* a 5-atom Bi cluster on bare Si(100), with buckled dimers (p(2×2)), lowest heaped or upright form: r2SCAN+rVV10 d_min(Bi-Bi) in the cluster 3.02 Å, nearest-neighbor distance to a surface Si atom 2.65 Å, Q_Bader of the cluster 0.20 e, total Hirshfeld spin moment of the cluster 0.0 Bohr magnetons, binding energy of the cluster to the surface, relative to the free cluster in the same frozen geometry (positive if bound) 7.73 eV